Calculated properties

formula & space group & system & method & average isomer shift relative to CaSnO$_3$ or SnO$_2$ [mm/s] \\
\hline
AgSn2GeSe4 & P2/m & 119Sn Mössbauer spectrum & r²SCAN & 3.30 \\